Task: estimate the PBEsol result for a (001)-oriented surface of tetragonal vanadium(III) oxyfluoride (VOF) in No. 92 (7.6 Å thick film).
Answer: net magnetic moment μ 0.67 μB per atom

Task: estimate the r2SCAN result for La substituting for Sr in tetragonal CuSrO₂ (1 out of 8).
Answer: lattice parameter a 3.929 Å, c 3.423 Å, avg. dopant–NN distance (8 neighbors) 2.544 Å and relative variation of the volume per atom 0.436 %

Task: estimate the LDA result for a (100)-oriented surface of monoclinic SnRhY₂ in No. 11 (17.4 Å thick film).
Answer: density of states within about 0.2 eV of the Fermi energy 0.717 states/eV per atom

Q: What does r2SCAN give for a (001)-oriented surface of monoclinic RuGdO₄ in No. 14 (7.2 Å thick film) (remark: not the ground state)?
A: The maximum local spin moment is 6.753 μ_B.

Task: estimate the HSE06 result for Be8S7O in Imm2.
Answer: calculated density 2.351 g/cc, ⟨dNN⟩ 1.950 Å, lattice parameter a 6.710 Å, b 8.253 Å, c 7.974 Å and average distance between O and its 4 nearest neighbours 1.772 Å

Task: estimate the PBEsol result for a (100)-oriented surface of tetragonal GaAu₂La₂ in No. 127 (15.7 Å thick film).
Answer: vacuum work function 3.05 eV

Q: What does r2SCAN+SOC give for Pt substituting for Ir (14-fold site) in tetragonal Al₄NiIr₂Ru in No. 99 (1 out of 8)?
A: The density of states within about 0.4 eV of the Fermi energy is 0.265 states/eV per atom.

Task: estimate the LDA result for Hg substituting for Zn in tetragonal zinc cyanamide (ZnCN₂) in No. 122 (1 out of 12) (remark: doubtful: it includes the strain energy of another functional's geometry).
Answer: substitution energy 2.37 eV

Q: What does SevenNet-0 (machine-learned potential) give for the (001) surface of monoclinic Y2O3 in C2/m (22.5 Å film)?
A: The surface energy is 1.77 J/m2.
When Y2O3 (monoclinic, C2/m) is measured, the mean surface energy is 2.78 J/m² (surface enthalpy).

Task: estimate the MS-B86bl result for monoclinic Ag₂CoY₈ in No. 12.
Answer: formation energy from the elements -0.14 eV atom⁻¹

Task: estimate the r2SCAN+rVV10 result for a neutral Hg antisite on the As site in rhombohedral HgK₂Cs₂As₂ in No. 166 (28-atom host supercell).
Answer: computed width of the largest electronic gap close to EF 0.426 eV and computed HOMO-LUMO energy gap ΔEHL 0.000 eV

Task: estimate the LDA result for a (001)-oriented surface of orthorhombic Rh₅Sc₆Ge in No. 71 (20.5 Å thick film) (remark: doubtful: it includes the strain energy of another functional's geometry).
Answer: surface energy 1.93 J/m2

Task: estimate the MS-PBEl result for a neutral Co-on-Ga antisite in TaRuCoGa in F-43m (32-atom cell).
Answer: density of states within about 0.4 eV of the Fermi energy 0.380 states/eV per atom, spin polarization around the Fermi energy 77.67 %, net spin magnetization integrated over the cell 10 μ_B and maximum local spin moment 2.067 μ_B

Task: estimate the r2SCAN result for Sb substituting for Si (site 1 of 3) in trigonal Co₆TiSi₆ in No. 162 (1 out of 18) (remark: doubtful).
Answer: net spin magnetization integrated over the cell 2.437 μ_B

Q: What does r2SCAN give for a neutral vacancy on the Pt sublattice (site 2 of 2) in monoclinic Ni₈PdPt₆ in No. 12 (30-atom cell, μi = μi(pure element))?
A: The formation enthalpy is 1.40 eV.

Task: estimate the r2SCAN-L result for a neutral vacancy on the vanadium sublattice in rhombohedral RhV₃Hf₂ in No. 166 (24-atom cell, μi = μi(pure element)) (remark: doubtful: it includes the strain energy of another functional's geometry).
Answer: formation enthalpy 2.77 eV

Task: estimate the PBEsol result for the (001) surface of NaHF2 in Pnnm (10.3 Å film).
Answer: surface energy 0.29 J/m2

Task: estimate the vdW-DF-cx result for a (100)-oriented surface of monoclinic Ir₃Y in No. 12 (4.3 Å thick film).
Answer: vacuum work function 3.91 eV

Q: What does r2SCAN give for a (100)-oriented surface of tetragonal GdRbTe₄ in No. 125 (13.5 Å thick film)?
A: The ionisation energy is 4.67 eV.

Q: What does PBEsol+DMFT give for Ni substituting for Ga in L21 GaMnCo₂ (25% Ni doping)?
A: The largest persistent d-electron local moment in the paramagnet is 3.162 μ_B and the largest instantaneous d-shell magnetic moment is 3.403 μ_B.

Q: What does r2SCAN+D3(BJ) give for orthorhombic zinc oxide (ZnO) in No. 62?
A: The computed band-gap energy is 1.30 eV.
When ZnO (P63mc) is measured, the band gap is 3.2 eV (300 K).

Task: estimate the PBEsol result for a neutral Ag vacancy (next to 9 Ag and 3 Au) in AuAg3 in C2/m (36-atom cell, Ag-rich).
Answer: formation enthalpy 0.94 eV

Task: estimate the PBEsol result for tetragonal NbTaTi₂N₄ in No. 139.
Answer: second-order elastic constant C33 728.0 GPa, second-order elastic constant C44 128.7 GPa, Poisson's ratio (Hill) 0.264, longitudinal acoustic velocity (polycrystalline average) 7.991 km/s, transverse sound velocity vt of the polycrystalline aggregate 4.523 km/s and Debye temperature ΘD from the average sound velocity 696.4 K

Task: estimate the r2SCAN+rVV10 result for a neutral vacancy on the F sublattice (site 3 of 3) in monoclinic NiCuSrF₆ in No. 5 (27-atom cell, μi = μi(pure element)).
Answer: formation enthalpy 4.48 eV